HfSiO4 in I41/amd, Si on Hf's site, charge 0, Cs symmetry, local vibrational mode: the 3rd highest of 4, mostly of atoms other than the defect's Si, in a phonon gap | r²SCAN (remark: the structure may be metastable in r2SCAN) | fraction of the mode's kinetic energy on an O atom 1.79 Å from the defect's Si (largest fraction among 3 such atoms) 0.30 | fractional contribution to the mode's kinetic energy from the 2nd largest contributor of 3 oxygen atoms 1.79 Å from the defect's silicon 0.14 | fraction of the mode's kinetic energy on an O atom 1.79 Å from the defect's Si (3rd largest fraction among 3 such atoms) 0.13 | fraction of the mode's kinetic energy on a nearby Si atom (larger contribution of 2 such atoms) 0.13 | normalised kinetic energy distribution (KED) weight of the Si atom contributing less to the mode out of 2 nearby 0.06 | fraction of the mode's kinetic energy on one O atom 1.74 Å from the defect Si atom 0.03
second intermediate in the aqueous cleavage of the Si-Si bond of SiH(OH)2-SiH3 (a cluster model of silicon) by OH⁻, 3 further explicit waters, etchant at 1 mol/L, associative path; at this point: with the bond broken and a new group on the center | ωB97M-V/SMD//B3LYP-D4 | IAO partial charge of the central Si 1.66 e | IAO atomic charge on the departing Si atom -0.27 e
dual cation-doped m-ZrO2 (P21/c) with Gd on 12.5% and Ti on 6.25% of cation sites and charge-compensating vacancies on 3.12% of O sites, stress-free, Zr26Gd4Ti2O62 SQS supercell, one configuration | GGA-PBEsol (remark: not checked against measurements) | mean high-frequency relative permittivity 5.22
amorphous In-Zn oxide (In:Zn = 1:3), 12 O atoms (those within 4 Å of the defect) at an O vacancy (charge +2; the missing O was bonded to 1 In and 3 Zn; nearest metals Zn at 2.1 Å, In at 2.2 Å, Zn at 2.3 Å, Zn at 2.4 Å and In at 3.4 Å) | r²SCAN (remark: not checked against measurements; a learned potential made the glass; includes a lasting rearrangement of the glass; without the cell's charged background, about 0.2 eV higher per unit of positive charge) | initial-state contribution to the mean oxygen 1s binding-energy shift from the same atoms in the absence of the defect 0.15 eV
H-Si(110) surface with each top Si atom singly terminated, etch step (*Si)(*SiH)2SiF + H2O(g) → (*Si)(*SiH)SiF(OH) + *SiH2 (H2O breaking the Si-Si chain bond), 1.25 nm² surface cell | transition-state theory on rev-vdW-DF2//r2SCAN+rVV10 (remark: r2SCAN+rVV10 missed its lab check on barriers) | log₁₀[r(1 Torr, 25 °C)/s⁻¹] for reaction from the gas phase (r per free site) -23.1 | log₁₀[r(1 Torr, 250 °C)/s⁻¹] for reaction from the gas phase (r per free site) -12.2 | log₁₀[r(1 Torr, 600 °C)/s⁻¹] for reaction from the gas phase (r per free site) -6.2 | log10(k/s⁻¹) for barrier crossing from the adsorbed state at 25 °C -17.2 | log10(k/s⁻¹) for barrier crossing from the adsorbed state at 250 °C -5.3
adsorption system of H2 on hydroxylated ZrO2(-111) (monoclinic phase), 4.5 bridging OH nm^-2, adsorbed as the whole molecule, 0.75 per square nanometre | ωB97M-V//r2SCAN+rVV10 (remark: not checked against measurements) | E_ads (negative for stable adsorption) -0.19 eV
amorphous InGaZnO4 of low density (5.53 g/cm³), Ga atom (bonded to 4 O at 1.80 to 1.88 Å), defect-free, quenched sample 2 | LAK on r2SCAN geometries (remark: such values missed their lab check; a learned potential made the glass) | ⁷¹Ga C_Q -20.1 MHz
amorphous TiO2 with 4.1 OH per nm², reaction Mo(NtBu)2(NMe2)2 → Mo(NtBu)2(NMe2)* + NMe2* (Mo(NtBu)2(NMe2)2 = bis(tert-butylimido)bis(dimethylamido)molybdenum), 1.46 nm² cell | rev-vdW-DF2//r2SCAN+rVV10 (remark: r2SCAN+rVV10 missed its lab check on barriers; a higher saddle may lie on the way; a lower path may exist; one patch of a glass that a learned potential made; the saddle covers only part of the step; the saddle may be that of another motion) | energy barrier with respect to the adsorbed state 0.35 eV | apparent activation energy relative to the separated reactants -1.06 eV